Computed values

Within r2SCAN+rVV10, the band of the Si-Si stretch of SiH3 bonded to Si (mixed with the Ge-Si stretch of SiH2 bonded to Ge and Si; one mode per cell) at the reacting site after the step Si2H6(g) → Si2H5* + H* (at two bonded surface atoms (bare Ge and bare Ge)) on Si(110) slab with H atoms on the remaining surface sites (supercell cross-section 1.3 nm²) (remark: not checked against measurements; this method's intensities are noisy on Si and Ge, and weak ones by twofold or more; the product may have lower forms) is found to have an out-of-plane IR intensity per cell of 0.8 km/mol.
The band of the antisymmetric Hf-O stretch of O bonded to C and Hf (one mode per cell) at the reacting site after the step O-H* + Hf(OMe)4 → O-Hf(OMe)3* + MeOH on (101) surface of α-cristobalite SiO₂ with 4.9 Q³ silanols/nm² (supercell cross-section 1.6 nm²) was studied in DFT (PBEsol) (remark: not checked against measurements; the product may have lower forms; less sure, as it couples to atoms that were held; rough, from few k-points), where its infrared intensity per cell, sum of the two in-plane polarizations equals 280 km/mol.